First-principles data

crystal, space group, case, method, result
HfSnMgN, Cmcm, on the lattice of HfSnZnN, GGA-PBEsol, theoretical band-gap energy 0.00 eV
ordered Sn2CdS1.5Se1.5, #12, under an applied pressure of 6 GPa, r²SCAN, V/N 22.6 Å^3/atom
SnAg, #65, -, PET-OMAD-S (machine-learned potential), V/N 23.2 Å^3/atom
Al3NiPt2, #115, under an applied pressure of 12 GPa, r²SCAN, relative change in volume ΔV/V0 -6.665 %